{"compound": "Zr2PS2", "space_group": "R-3m", "method": "DFT (LDA)", "bulk elastic modulus [GPa]": 59}
{"compound": "Cu4Hf2Ni3 (001)", "space_group": "C2/m, no. 12", "system": "12.0 Å slab", "method": "DFT-r2SCAN", "avg. NN distance r_NN [Å]": 2.486, "separation of the film's two opposite outermost atomic planes [Å]": 10.19, "shortest interatomic distance [Å]": 2.355}
{"compound": "Cd2PbSeTe2", "space_group": "Cm, no. 8", "method": "DFT-HSE06", "shortest interatomic distance [Å]": 2.626}
{"compound": "LiCaGaN2", "space_group": "P21/c", "system": "(010) surface, 13.8 Å film", "method": "PBEsol+D3(BJ)", "remark": "doubtful: it includes the strain energy of another functional's geometry", "surface energy per unit area [J/m^2]": 2.0}